First-principles data

Compound & Space group & System & Method & Remark & Result \\
\hline
trigonal stannic sulfide & P-3m1, #164 & 1T polytype, in shear on (0001) along [-1100], other stresses relaxed & r2SCAN+rVV10 & the indices depend on the axes' setting, which may be turned 180° about c from the usual one & shortest interatomic distance d(Sn–S) at the highest stress for pairs that were neighbours before straining 2.56 Å; longest Sn-S distance at maximum stress among pairs that are neighbours in the undeformed lattice 2.58 Å \\
an SnS-type monolayer of Sn2STe (Sn and S above, Sn and Te below) & - & relaxed from a polar start & r2SCAN+rVV10 & not checked against measurements & minimum Sn–S distance for 5-fold coordinated Sn 2.57 Å; d_max(Sn–S) for 5-coordinated Sn 3.70 Å; minimum Sn–Te distance for 5-fold coordinated Sn 2.91 Å; d_max(Sn–Te) for 5-coordinated Sn 3.33 Å \\